Computed values

Sr2AgSn (Fm-3m)
functional: r2SCAN meta-GGA
first-neighbor distance r(Sr–Ag): 3.44 Å
first-neighbor distance r(Sr–Sn): 3.44 Å

C22H18O8Zn (C2)
functional: r2SCAN+rVV10
elastic constant C46: -1.0 GPa